## spinel Sc2MgSe4 [Fd-3m]
r2SCAN meta-GGA results
hole eff. mass (directional harmonic avg.): 0.461 m0

## GaInBP3 [Cm]
MS1 results
hole eff. mass (directional harmonic avg.): 0.268 m0

## titanium tin sulfide (TiSn3S8) [P2/m]
r2SCAN meta-GGA results
hole eff. mass (directional harmonic avg.): 1.045 m0

## cubic perovskite CaRbH3
DFT (PBEsol) results
hole eff. mass (directional harmonic avg.): 1.324 m0
arithmetic mean of the Voigt and Reuss shear moduli: 20.02 GPa
Young's modulus (Voigt–Reuss–Hill average): 47.72 GPa
elastic constant C11: 56.39 GPa
elastic constant C12: 10.56 GPa
elastic constant C44: 18.29 GPa

## ordered ReSe0.5Te1.5 [P-1], 2D sheet, thickness of 2 layers
BEEF-vdW results
hole eff. mass (directional harmonic avg.): 1.847 m0

## Zn2Be2STe3 [Pmm2]
r2SCAN meta-GGA results
hole eff. mass (directional harmonic avg.): 0.318 m0

## SbTeBr [P3m1], sheet, 1 layer
DFT-LDA results
hole eff. mass (directional harmonic avg.): 0.845 m0

## Sn4ZrS2Se8 [Cm]
r2SCAN+D3(BJ)+SOC results
hole eff. mass (directional harmonic avg.): 0.491 m0

## NaScP2O7 [C2]
DFT (PBEsol) results
hole eff. mass (directional harmonic avg.): 2.817 m0

## ordered Mg0.8Cd0.2Te [R3m]
SCAN results
hole eff. mass (directional harmonic avg.): 0.402 m0

## sodium indium rhodium selenide (Na4In3RhSe8) [R-3m]
rev-vdW-DF2 results
remark: doubtful
hole eff. mass (directional harmonic avg.): 1.005 m0

## LuYH2O2S2 [Pm]
LAK results
hole eff. mass (directional harmonic avg.): 1.057 m0

## Ge4Te3SSe4 [P1]
r2SCAN+D3(BJ) results
hole eff. mass (directional harmonic avg.): 1.282 m0

## magnesium molybdenum oxide (MgMoO4) [P4/nbm]
HSE03 results
hole eff. mass (directional harmonic avg.): 2.271 m0

## magnesium vanadium oxide (MgV2O5) [Cmcm]
r2SCAN meta-GGA results
remark: doubtful
hole eff. mass (directional harmonic avg.): 5.503 m0

## MgZn3Cd6S2Te8 [P1]
r2SCAN meta-GGA results
hole eff. mass (directional harmonic avg.): 0.455 m0
energy of mixing ΔE_mix (reference states: Mg2Cd3STe4 and Zn2Cd3STe4, both in space group Imm2): 1.398 meV per atom

## KNa3OBr2 [Immm]
rSCAN results
remark: doubtful
hole eff. mass (directional harmonic avg.): 1.597 m0

## Sn2Pb4S2Te3Se [Amm2]
r2SCAN meta-GGA results
hole eff. mass (directional harmonic avg.): 0.264 m0

## Al2Te5 [I4/m]
r2SCAN+D3(BJ) results
remark: doubtful
hole eff. mass (directional harmonic avg.): 0.444 m0

## barium gallium oxide (BaGa4O7) [P6_3/m]
DFT (PBEsol) results
hole eff. mass (directional harmonic avg.): 1.719 m0
arithmetic mean of the Voigt and Reuss shear moduli: 65.76 GPa
Young's modulus (Voigt–Reuss–Hill average): 170.9 GPa
elastic constant C11: 235.4 GPa
elastic constant C12: 113.4 GPa
elastic constant C13: 80.57 GPa

## Pb4AgLi3Te4F4 [I-42m]
r2SCAN meta-GGA results
hole eff. mass (directional harmonic avg.): 0.480 m0
energy of mixing ΔE_mix (reference states: AgPbTeF and LiPbTeF, both in space group P4/nmm): -2.213 meV per atom

## RuSn2HfBa4O12 [R-3m]
r2SCAN meta-GGA results
hole eff. mass (directional harmonic avg.): 4.505 m0
max. atomic spin moment ms: 1.480 μB
energy of mixing ΔE_mix (reference states: Ba4HfRu3O12 and Ba4HfSn3O12, both in space group R-3m): -4.556 meV per atom

## lithium scandium iodide (LiScI4) [C2/m], 2D sheet, thickness of 2 layers
HSE06+D3 results
remark: doubtful
hole eff. mass (directional harmonic avg.): 0.725 m0

## GeBi2S4 [R-3m]
optB86b-vdW results
remark: doubtful
hole eff. mass (directional harmonic avg.): 0.431 m0